Task: estimate the HSE06 hybrid DFT result for Li replacing Al (Li_Al) in wurtzite AlN (charge 0, spin 1, about Cs symmetry, nucleus: Al with 4 N at 1.87 to 1.89 Å, 1.89 Å from the atom with the most spin) (remark: the isotropic part lacks core polarization).
Answer: a_iso(²⁷Al) -13.2 MHz and ²⁷Al anisotropic hyperfine constant b (A∥ = a + 2b) 0.54 MHz

Task: estimate the PBEsol on HSE06 geometries result for a Co interstitial (Co_i) in α-Al2O3 (charge +2, spin 3/2, about Ci symmetry, nucleus: Al with 6 O at 1.83 to 2.03 Å, 3.7 Å from the atom with the most spin, mean of 2 alike) (remark: the isotropic part lacks core polarization).
Answer: a_iso(²⁷Al) 1.84 MHz and ²⁷Al anisotropic hyperfine constant b (A∥ = a + 2b) 0.52 MHz